Computed values

Q: What does r2SCAN meta-GGA give for Au on the Hg site in Pd5HgP in P4/mmm (1 of 4 replaced)?
A: The average DOS within approximately ±0.4 eV of the Fermi level is 0.418 states/eV per atom.

Task: estimate the r2SCAN meta-GGA result for a neutral Te-on-V antisite in V2Te3 in R-3c (30-atom cell).
Answer: average DOS within approximately ±0.4 eV of the Fermi level 0.690 states/eV per atom, spin polarization near E_F 2.94 %, total magnetization of the cell 2.303 μB and largest atomic spin magnetic moment 2.320 μB

Task: estimate the DFT (PBEsol) result for neutral Sn on the Te site (3-fold site) in SnSTe in R3m (calculated in a cell of 24 atoms).
Answer: average DOS within approximately ±0.4 eV of the Fermi level 0.417 states/eV per atom

Task: estimate the DFT (PBEsol) result for ScTiIrCo in F-43m.
Answer: average DOS within approximately ±0.4 eV of the Fermi level 0.673 states/eV per atom, spin polarization near E_F 19.82 % and largest atomic spin magnetic moment 1.003 μB

Task: estimate the r2SCAN meta-GGA result for a neutral Pt-site vacancy (next to 2 Cr, 2 Hf and 8 Pt) in HfCrPt6 in P4/mmm (calculated in a cell of 32 atoms).
Answer: average DOS within approximately ±0.4 eV of the Fermi level 0.783 states/eV per atom, spin polarization near E_F 42.07 %, total magnetization of the cell 12.65 μB and largest atomic spin magnetic moment 3.467 μB

Task: estimate the HISS result for RuCo2Ni3Al6 in Pmm2.
Answer: average DOS within approximately ±0.4 eV of the Fermi level 0.219 states/eV per atom, spin polarization near E_F 5.11 % and largest atomic spin magnetic moment 1.449 μB

Task: estimate the r2SCAN+SOC result for neutral Ti on the Nb site in TiNb2Sb in P42/mmc (calculated in a cell of 32 atoms).
Answer: average DOS within approximately ±0.4 eV of the Fermi level 1.043 states/eV per atom

Task: estimate the OFR2 result for a neutral Pt-site vacancy (site 2 of 4) in ordered PtSe1.5Te0.5 in P3m1 (calculated in a cell of 36 atoms).
Answer: average DOS within approximately ±0.4 eV of the Fermi level 0.334 states/eV per atom

Task: estimate the HSEsol result for TiNb3C2P2 in P3m1.
Answer: average DOS within approximately ±0.4 eV of the Fermi level 0.220 states/eV per atom

Q: What does HSEsol give for As on the Si site (next to 3 Mo, 5 Si and 2 W) in ordered W0.75Mo0.25Ge0.5Si1.5 in C2/m (1 of 18 replaced)?
A: The average DOS within approximately ±0.4 eV of the Fermi level is 0.122 states/eV per atom.

Q: What does r2SCAN+D3(BJ) give for B on the C site (site 3 of 5) in HfZr3MoC5 in R3m (1 of 15 replaced)?
A: The average DOS within approximately ±0.4 eV of the Fermi level is 0.244 states/eV per atom.

Q: What does DFT-LDA give for the neutral C self-interstitial in Zr4AlC3 in P63/mmc (calculated in a cell of 48 atoms)?
A: The average DOS within approximately ±0.4 eV of the Fermi level is 0.268 states/eV per atom.

Q: What does rVV10 give for B8 AlAs?
A: The average DOS within approximately ±0.4 eV of the Fermi level is 0.244 states/eV per atom.

Task: estimate the rVV10 result for P on the Se site (site 7 of 8) in ordered Hf0.25Zr0.5Ti0.25Se2 in P3m1 (1 of 32 replaced).
Answer: average DOS within approximately ±0.4 eV of the Fermi level 0.257 states/eV per atom

Task: estimate the r2SCAN+SOC result for Y6Sb2As3Te in P-1.
Answer: average DOS within approximately ±0.4 eV of the Fermi level 0.208 states/eV per atom

Q: What does DFT-LDA give for CaCoC in P4/nmm?
A: The average DOS within approximately ±0.4 eV of the Fermi level is 0.426 states/eV per atom.